Calculated properties

Within HSE06, Se on Mo's site in free-standing monolayer MoSSe (Janus 2H) (remark: such sites, shapes and spins missed their lab check) is found to have a μ_spin, net, at charge +1 of 1 Bohr magnetons, a μ_spin, net, at charge -1 of 1 Bohr magnetons and a μ_spin, net, at charge -2 of 0.0 Bohr magnetons. Within HSE06, a silicon dangling bond back-bonded to three silicon atoms near the interface of SiO₂ with Si(001) (0.8 angstroms inside the silicon from interface 2) (remark: one site in one model) is found to have a total spin magnetisation in charge state -1 of 0.00 Bohr magnetons, a shortest interatomic distance from the Si atom to a bonded neighbor, Si, charge state -1 of 2.352 Å and an intrinsic atomic orbital (IAO) partial charge of Si in charge state -1 of -0.30 e. a Ga dangling bond (backed by three N) with added H near the interface of Al2O3 on Al0.25Ga0.75N(0001) (distance from interface 1 0.8 Å, within Al₀.₂₅Ga₀.₇₅N, (0001) Ga-face in contact with Al₂O₃) was studied in HSE06 (remark: one site in one model; the passivant doesn't stay bonded at the defect; the defect moves or rebonds away from this site), where its total spin magnetisation in charge state +1 equals 1 Bohr magnetons and its Hirshfeld spin population of the most spin-polarized atom, Ga, charge state +1 equals 0.39 Bohr magnetons. an N dangling bond (backed by two Si) near the interface of Si₄O₅N₂ on Si(001) (a-Si₄O₅N₂ side of interface 2, d = 4.5 Å) was studied in HSE06 (remark: one site in one model), where its total spin magnetisation in charge state -1 equals 0.00 Bohr magnetons, its shortest bond length of the N atom, to Si, charge state -1 equals 1.626 Å and its intrinsic atomic orbital (IAO) partial charge of N in charge state -1 equals -1.20 e. C_Se point defect in suspended monolayer 2H-WSe₂ was studied in HSE06 (remark: such sites, shapes and spins missed their lab check), where its μ_spin, net, at charge 0 equals 0.0 Bohr magnetons, its C–W bond length to the nearest neighbor (q = 0) equals 2.02 Å, its q_Bader(C), charge state 0 equals -1.08 e, its μ_spin, net, at charge -1 equals 1 Bohr magnetons, its C–W bond length to the nearest neighbor (q = -1) equals 2.03 Å and its q_Bader(C), charge state -1 equals -1.13 e. substitutional defect F_Se in an unsupported GaSe sheet one monolayer thick was studied in HSE06 (remark: such sites, shapes and spins missed their lab check), where its μ_spin, net, at charge -1 equals 0.0 Bohr magnetons, its F–Ga bond length to the nearest neighbor (q = -1) equals 1.87 Å and its q_Bader(F), charge state -1 equals -0.81 e. Within HSE06, H_i near the SiO₂/GaN interfaces (polar faces of GaN) (2.2 Å into GaN from interface 2, N face (0001̄) of GaN against SiO₂, bonded to 1 N at charge +1 and to 3 Ga at charge -1) (remark: one site in one model) is found to have a total spin magnetisation in charge state 0 of 1 Bohr magnetons, a shortest bond length of the H atom, to Ga, charge state 0 of 1.948 Å, an intrinsic atomic orbital (IAO) partial charge of H in charge state 0 of 0.05 e and a Hirshfeld spin population of the most spin-polarized atom, H, charge state 0 of 0.33 Bohr magnetons. Within HSE06, V_O with 2 added H near the a-Al₂O₃/a-SiO₂ interface (a-Al₂O₃ side of interface 1, d = 0.6 Å) (remark: one site in one model; the passivant doesn't stay bonded at the defect; its depth differs with its charge) is found to have a total spin magnetisation in charge state +4 of 0.00 Bohr magnetons.